Calculations on C34H24Cl2O6 in P-1 with r²SCAN+rVV10 yield an electron mass (at 2° from [1−11]) of 2.1 m_e and an electron mass (at 20° from [1−1−1]) of 38 m_e.

With DFT (r2SCAN), we obtain for Mg₄PtZn₂ in R-3m a mean Bader charge (Mg) of 1.52 e, a mean Bader charge (Pt) of -2.75 e and a mean Bader charge (Zn) of -1.66 e.

Calculations on NiRhF₆ in R-3 with r²SCAN+U yield a bulk modulus of 45 GPa.

With DFT (r2SCAN), we obtain for MgRhSi in P4/nmm an electrons per atom (filled shells, Rh 4d) of 8.5, a band centre from the Fermi level (filled shells, Rh 4d) of -3.71 eV, an electrons per atom (filled shells, Si 3p) of 3.3 and a band centre from the Fermi level (filled shells, Si 3p) of -3.86 eV.

With DFT (r2SCAN), we obtain for AgBeCl₃ in P2₁/c a r2SCAN gap without the coupling of 3.71 eV.

With DFT (r2SCAN), we obtain for KInP2S7 in C2 an electrons per atom (filled shells, K 3p) of 6.0, a band centre from the valence band top (filled shells, K 3p) of -13.15 eV, an electrons per atom (filled shells, In 5s) of 0.9, a band centre from the valence band top (filled shells, In 5s) of -5.93 eV, an electrons per atom (filled shells, In 5p) of 1.5 and an electrons per atom (filled shells, P 3p) of 2.8.

Calculations on Mg₃Zr in P4/nmm with DFT (r2SCAN) yield an energy of formation of 0.00 eV per atom.

With DFT (r2SCAN), we obtain for bismuth oxide fluoride in Pnma an energy above hull of 38 meV/atom, a cohesive energy of 3.91 eV/atom, a density of 9.03 g/cm³ and a formation energy with spin-orbit coupling of -1.748 eV/atom. In the lab, BiOF (E0_1 type, P4/nmm) shows a density of 9.1 g/cm³.

Calculations on BaLaGe in P4/nmm with DFT (r2SCAN) yield an energy of formation of -0.66 eV per atom.

Calculations on Cs₂OsO₂Cl₄ in I4/mmm with r²SCAN+rVV10 yield an energy above hull of 3 meV/atom, a cohesive energy of 3.92 eV/atom, a density of 4.24 g/cm³ and a formation energy with spin-orbit coupling of -1.582 eV/atom.

With DFT (r2SCAN), we obtain for La₂TiIr₃Ge₄ in P-4m2 a density of 10.3 g/cm³.

Calculations on Sc₂Rh₃Al in P4/mmm with DFT (r2SCAN) yield a mean Bader basin volume (Sc) of 9.8 Å³, a mean Bader basin volume (Rh) of 22.1 Å³ and a mean Bader basin volume (Al) of 6.5 Å³.

Calculations on Sc₅NiRh₄ in P4/mmm with DFT (r2SCAN) yield a bulk modulus of 142 GPa.

Calculations on CmSeI in Pmmn with r²SCAN+rVV10 yield a net moment of 0.00 μB per formula unit.

With r²SCAN+rVV10, we obtain for Cs3AlP2 in P21/c a distance to the next valence band of 0.00 eV.

With DFT (r2SCAN), we obtain for Ni₂CoTe₄ in Imma a shear modulus of 38.8 GPa, a Young's modulus of 101 GPa, a Poisson ratio of 0.31, a density of 7.65 g/cm³, a hydrostatic bulk modulus of 87.7 GPa and a universal anisotropy index of 0.06.

Calculations on La₂PtCuGe₂ in P-6m2 with DFT (r2SCAN) yield an interband ε2 (0.5 eV) of 37, an interband ε2 (0.75 eV) of 41, an interband ε2 (1 eV) of 43, an interband ε2 (1.25 eV) of 29, an interband ε2 (1.5 eV) of 18 and an interband ε2 (2 eV) of 9.0.

With DFT (r2SCAN), we obtain for CaLaO(BO3) in Pnma an electron mass (along b) of 0.45 m_e, an electron mass (along c) of 0.76 m_e and an electron mass (along a) of 0.91 m_e.

Calculations on TiAgAl in Imma with DFT (r2SCAN) yield a width of hyperbolic range of 0.00 eV and a mean interband ε2 from 800 to 2500 nm of 36.

With DFT (r2SCAN), we obtain for ordered Cs₀.₇₅Li₀.₂₅Sn in Cmcm a volume of 41.5 Å³ per atom.

With DFT (r2SCAN), we obtain for Ni₅CuSi₃ in P6₃/mcm a reflectance (450 nm) of 40 %, a reflectance (550 nm) of 44 %, a reflectance (633 nm) of 47 % and a reflectance (650 nm) of 49 %.

With DFT (r2SCAN), we obtain for RuPt₂ in Immm a shear modulus of 111 GPa, a Young's modulus of 293 GPa, a Poisson ratio of 0.32, a density of 18.4 g/cm³, a hydrostatic bulk modulus of 268 GPa and a universal anisotropy index of 0.24.

Calculations on Y₄PtSe₃ in I4/mmm with DFT (r2SCAN) yield an elastic constant (C11) of 155 GPa, an elastic constant (C12) of 38.3 GPa, an elastic constant (C13) of 32.3 GPa, an elastic constant (C33) of 155 GPa, an elastic constant (C44) of 28.3 GPa and an elastic constant (C66) of 25.1 GPa.

Calculations on Cu2MnGeSe4 in I-42m with DFT (r2SCAN) yield a bulk modulus of 65 GPa.